First-principles data

formula & symmetry & functional & result \\
\hline
Hg$_2$TeO$_5$ & No. 33 & hybrid DFT (HSE06) & computed band gap 1.84 eV \\
Ho4HfIr5 & P4/mmm & DFT (r2SCAN) & density 15.70 g/cm³; energy above competing phases 3 meV/atom; states at Fermi level 0.35 per eV per atom \\